Formula  Symmetry  Method  Result
pyrite-type PtP2  Pa-3  DFT (r2SCAN)  depth of absorption at 30.4 nm by TDDFT 24.6 nm; depth of absorption at 58.4 nm by TDDFT 9.0 nm; reflectance at 30.4 nm by TDDFT 0.71 %; reflectance at 58.4 nm by TDDFT 27.7 %
Be2B2C  R-3m  DFT (LDA)  depth of absorption at 30.4 nm by TDDFT 65.5 nm; depth of absorption at 58.4 nm by TDDFT 7.3 nm; reflectance at 30.4 nm by TDDFT 1.1 %; reflectance at 58.4 nm by TDDFT 35.4 %
Tc3IrSi4  R3  DFT (LDA)  depth of absorption at 30.4 nm by TDDFT 17.8 nm; depth of absorption at 58.4 nm by TDDFT 8.1 nm; reflectance at 30.4 nm by TDDFT 0.67 %; reflectance at 58.4 nm by TDDFT 34.4 %
Ti2Rh6B  Fm-3m  DFT (r2SCAN)  depth of absorption at 30.4 nm by TDDFT 8.7 nm; depth of absorption at 58.4 nm by TDDFT 5.2 nm; reflectance at 30.4 nm by TDDFT 2.14 %; reflectance at 58.4 nm by TDDFT 23.0 %
LuPt2B  P6222  DFT (LDA)  depth of absorption at 30.4 nm by TDDFT 10.3 nm; depth of absorption at 58.4 nm by TDDFT 8.3 nm; reflectance at 30.4 nm by TDDFT 2.77 %; reflectance at 58.4 nm by TDDFT 10.0 %
BaP8  P-1  DFT (LDA)  depth of absorption at 30.4 nm by TDDFT 169.5 nm; depth of absorption at 58.4 nm by TDDFT 18.8 nm; reflectance at 30.4 nm by TDDFT 0.29 %; reflectance at 58.4 nm by TDDFT 9.2 %; depth of absorption at 30.4 nm over that at 58.4 nm 9.0
PuIr2B2C  I4/mmm  DFT (LDA)  depth of absorption at 30.4 nm by TDDFT 15.2 nm; depth of absorption at 58.4 nm by TDDFT 6.3 nm; reflectance at 30.4 nm by TDDFT 2.23 %; reflectance at 58.4 nm by TDDFT 17.5 %
RuAl2  Fddd  DFT (LDA)  depth of absorption at 30.4 nm by TDDFT 36.6 nm; depth of absorption at 58.4 nm by TDDFT 20.1 nm; reflectance at 30.4 nm by TDDFT 0.45 %; reflectance at 58.4 nm by TDDFT 12.5 %
HfTcN  P4/nmm  DFT (LDA)  depth of absorption at 30.4 nm by TDDFT 6.5 nm; depth of absorption at 58.4 nm by TDDFT 6.1 nm; reflectance at 30.4 nm by TDDFT 3.57 %; reflectance at 58.4 nm by TDDFT 21.1 %
Mo2ReAlB2  I-4m2  DFT (LDA)  depth of absorption at 30.4 nm by TDDFT 13.5 nm; depth of absorption at 58.4 nm by TDDFT 7.3 nm; reflectance at 30.4 nm by TDDFT 1.11 %; reflectance at 58.4 nm by TDDFT 32.7 %
IrPtB  P-3m1  DFT (LDA)  depth of absorption at 30.4 nm by TDDFT 10.8 nm; depth of absorption at 58.4 nm by TDDFT 4.4 nm; reflectance at 30.4 nm by TDDFT 2.81 %; reflectance at 58.4 nm by TDDFT 33.7 %
RbGdCl4  P2/c  DFT (LDA)  depth of absorption at 30.4 nm by TDDFT 55.3 nm; depth of absorption at 58.4 nm by TDDFT 11.8 nm; reflectance at 30.4 nm by TDDFT 0.44 %; reflectance at 58.4 nm by TDDFT 6.0 %; depth of absorption at 30.4 nm over that at 58.4 nm 4.7
UHfZr2N4  R3m  DFT (LDA)  depth of absorption at 30.4 nm by TDDFT 7.7 nm; depth of absorption at 58.4 nm by TDDFT 8.5 nm; reflectance at 30.4 nm by TDDFT 4.36 %; reflectance at 58.4 nm by TDDFT 11.9 %
B2 IrAl  Pm-3m  DFT (r2SCAN)  depth of absorption at 30.4 nm by TDDFT 18.9 nm; depth of absorption at 58.4 nm by TDDFT 7.2 nm; reflectance at 30.4 nm by TDDFT 1.62 %; reflectance at 58.4 nm by TDDFT 21.6 %
CrIr  P4/mmm  DFT (r2SCAN)  depth of absorption at 30.4 nm by TDDFT 18.8 nm; depth of absorption at 58.4 nm by TDDFT 4.2 nm; reflectance at 30.4 nm by TDDFT 0.94 %; reflectance at 58.4 nm by TDDFT 33.3 %
RbCl4  I41/amd  DFT (LDA)  depth of absorption at 30.4 nm by TDDFT 104.8 nm; depth of absorption at 58.4 nm by TDDFT 8.7 nm; reflectance at 30.4 nm by TDDFT 0.42 %; reflectance at 58.4 nm by TDDFT 10.7 %; depth of absorption at 30.4 nm over that at 58.4 nm 12.0
W2AlB6  R-3m  DFT (r2SCAN)  depth of absorption at 30.4 nm by TDDFT 28.2 nm; depth of absorption at 58.4 nm by TDDFT 6.9 nm; reflectance at 30.4 nm by TDDFT 0.38 %; reflectance at 58.4 nm by TDDFT 44.1 %
CsEuCl3  Pm-3m  DFT (LDA)  depth of absorption at 30.4 nm by TDDFT 61.5 nm; depth of absorption at 58.4 nm by TDDFT 15.6 nm; reflectance at 30.4 nm by TDDFT 0.46 %; reflectance at 58.4 nm by TDDFT 3.0 %; depth of absorption at 30.4 nm over that at 58.4 nm 3.9
MoBe4C3  P63/mmc  DFT (LDA)  depth of absorption at 30.4 nm by TDDFT 14.6 nm; depth of absorption at 58.4 nm by TDDFT 7.7 nm; reflectance at 30.4 nm by TDDFT 1.24 %; reflectance at 58.4 nm by TDDFT 31.1 %
Cs2LiCrCl6  Fm-3m  DFT (LDA)  depth of absorption at 30.4 nm by TDDFT 144.8 nm; depth of absorption at 58.4 nm by TDDFT 8.9 nm; reflectance at 30.4 nm by TDDFT 0.40 %; reflectance at 58.4 nm by TDDFT 14.6 %; depth of absorption at 30.4 nm over that at 58.4 nm 16.3
Ir5Pt4B  R3m  DFT (LDA)  depth of absorption at 30.4 nm by TDDFT 11.3 nm; depth of absorption at 58.4 nm by TDDFT 3.8 nm; reflectance at 30.4 nm by TDDFT 2.87 %; reflectance at 58.4 nm by TDDFT 31.1 %
chalcopyrite BeCN2  I-42d  DFT (r2SCAN)  depth of absorption at 30.4 nm by TDDFT 21.1 nm; depth of absorption at 58.4 nm by TDDFT 4.7 nm; reflectance at 30.4 nm by TDDFT 3.35 %; reflectance at 58.4 nm by TDDFT 32.9 %
MgBeCl4  P-42c  DFT (LDA)  depth of absorption at 30.4 nm by TDDFT 371.6 nm; depth of absorption at 58.4 nm by TDDFT 12.5 nm; reflectance at 30.4 nm by TDDFT 0.25 %; reflectance at 58.4 nm by TDDFT 7.6 %; depth of absorption at 30.4 nm over that at 58.4 nm 29.7
Li2ThCl6  P-31m  DFT (LDA)  depth of absorption at 30.4 nm by TDDFT 104.0 nm; depth of absorption at 58.4 nm by TDDFT 10.7 nm; reflectance at 30.4 nm by TDDFT 0.43 %; reflectance at 58.4 nm by TDDFT 6.7 %; depth of absorption at 30.4 nm over that at 58.4 nm 9.7
MgBeS2  I-42d  DFT (LDA)  depth of absorption at 30.4 nm by TDDFT 371.0 nm; depth of absorption at 58.4 nm by TDDFT 24.4 nm; reflectance at 30.4 nm by TDDFT 0.16 %; reflectance at 58.4 nm by TDDFT 6.8 %; depth of absorption at 30.4 nm over that at 58.4 nm 15.2
RhIr6Pt  Fm-3m  DFT (r2SCAN)  depth of absorption at 30.4 nm by TDDFT 14.2 nm; depth of absorption at 58.4 nm by TDDFT 3.7 nm; reflectance at 30.4 nm by TDDFT 2.67 %; reflectance at 58.4 nm by TDDFT 26.9 %
cubic perovskite CsMgCl3  Pm-3m  DFT (r2SCAN)  depth of absorption at 30.4 nm by TDDFT 179.1 nm; depth of absorption at 58.4 nm by TDDFT 9.1 nm; reflectance at 30.4 nm by TDDFT 0.39 %; reflectance at 58.4 nm by TDDFT 14.1 %; depth of absorption at 30.4 nm over that at 58.4 nm 19.6
LiHS  Ama2  DFT (LDA)  depth of absorption at 30.4 nm by TDDFT 433.7 nm; depth of absorption at 58.4 nm by TDDFT 26.5 nm; reflectance at 30.4 nm by TDDFT 0.10 %; reflectance at 58.4 nm by TDDFT 4.4 %; depth of absorption at 30.4 nm over that at 58.4 nm 16.4
HfIr6Ga  Fm-3m  DFT (LDA)  depth of absorption at 30.4 nm by TDDFT 11.0 nm; depth of absorption at 58.4 nm by TDDFT 4.6 nm; reflectance at 30.4 nm by TDDFT 2.44 %; reflectance at 58.4 nm by TDDFT 27.8 %
RuIr2Be  P4/mmm  DFT (r2SCAN)  depth of absorption at 30.4 nm by TDDFT 15.7 nm; depth of absorption at 58.4 nm by TDDFT 4.2 nm; reflectance at 30.4 nm by TDDFT 1.75 %; reflectance at 58.4 nm by TDDFT 31.3 %
Mo2BC  Cmcm  DFT (LDA)  depth of absorption at 30.4 nm by TDDFT 8.6 nm; depth of absorption at 58.4 nm by TDDFT 5.5 nm; reflectance at 30.4 nm by TDDFT 2.37 %; reflectance at 58.4 nm by TDDFT 33.7 %
LiRaCl3  Pm-3m  DFT (r2SCAN)  depth of absorption at 30.4 nm by TDDFT 135.0 nm; depth of absorption at 58.4 nm by TDDFT 7.2 nm; reflectance at 30.4 nm by TDDFT 0.40 %; reflectance at 58.4 nm by TDDFT 22.3 %; depth of absorption at 30.4 nm over that at 58.4 nm 18.8